{"compound": "fluorinated m-HfO2(001) (7.6 bridging F nm⁻²), further modified with 5.7 nm⁻² of O each replaced by 2 F", "system": "recoil ejection of HfF from the surface, HfF kicked as a whole normal to and out of the surface, 2 Hf-O and 5 Hf-F bonds to the surface, Hf lying 1.61 Å below the top atom, 1.06 nm² lateral cell, 0 K", "method": "RPBE on r2SCAN geometries", "remark": "not checked against measurements", "single-point removal energy of neutral HfF with no geometry optimization [eV]": 18.40}